Computed values

## gaseous Ta(SiCl3)Cl4, name: tetrachloro(trichlorosilyl)tantalum
ωB97M-V//ωB97X-D3(BJ) results
proportion of Ta 5d character in the extra electron's orbital at the rearranged anion geometry: 71 %
proportion of Cl 3p character in the extra electron's orbital at the rearranged anion geometry: 23 %
excess-electron MO character beyond the occupied free-atom AO shells in the rearranged anion: 6 %
RMS radius of the excess-electron orbital in the rearranged anion: 1.7 Å